ScZrZn2(1 1 0) surface in Fm-3m, 7.0 Å film by OFR2 -> density of states within about 0.2 eV of the Fermi energy 1.025 states/eV per atom
TaMoTe4 in Pmn21, 2D sheet, 2 layers by r²SCAN+D3(BJ) -> density of states within about 0.2 eV of the Fermi energy 0.418 states/eV per atom
Ca3Pt4Ga2 in C2/m by DFT-LDA (remark: doubtful) -> density of states within about 0.2 eV of the Fermi energy 0.477 states/eV per atom
Sc2O(1 1 0) surface in I41/amd, 10.8 Å film by vdW-DF-cx -> density of states within about 0.2 eV of the Fermi energy 0.947 states/eV per atom